Computed values

| formula | case | method | remark | result |
|---|---|---|---|---|
| arsenopyrite-type CoSb2 | crystal structure from r2SCAN, cell edges b, a, c in order of increasing length | HSE06 | - | mean Fermi velocity 4.56 ×10⁵ m/s |
| an interstitial H2 molecule in amorphous In-Ga-Zn oxide (In:Ga:Zn = 4:1:1) | - | HSE06 (relaxed in HSE06) | a learned potential made the glass; not checked against measurements | standard deviation over sites beside voids of the lowest single-hop barrier (charge 0, from H2 to one H on metal and a hydroxyl) 0.20 eV; standard deviation over sites beside voids of the lowest single-hop barrier (charge 0, H2 moves to another place) 0.59 eV |
| tetragonal TiPbO3 | fluorine on the oxygen site, substitution at the 1b Wyckoff site, 1-fold coordinated by titanium, mean distance 1.76 Å, chemical potentials set to those of the pure elements | r2SCAN with HSE06 band edges | not checked against measurements | formation energy with Fermi level in mid gap -1.06 eV; most stable charge with Fermi level in mid gap 1 e |
| S substituting for Al at the coincidence interface of Al-terminated θ-CuAl2(001) with O-terminated α-quartz SiO2(0001) | one solute atom per 1.08 nm², matched at 3:5 surface cells, rotated by 15°, SiO2 strained by 3.5% and -0.4% | PBEsol | not checked against measurements; an idealized interface, with no sites tried inside the SiO2; the partner has distorted | segregation energy from a substitutional site in bulk CuAl2 (negative if bound) (most stable site) -1.59 eV |